First-principles data

HSE06 hybrid DFT gives CsBi2Br7 (P-1) a calculated least direct gap of 3.73 eV.
HSE06 hybrid DFT gives Pb2MgWO6 (R-3) a calculated least direct gap of 3.98 eV.
r²SCAN+rVV10 gives CsSnI2Cl (Pnma) a calculated least direct gap of 2.73 eV.
vdW-DF3-opt2 predicts that ZrIBr (Pnma) has a calculated least direct gap of 0.38 eV.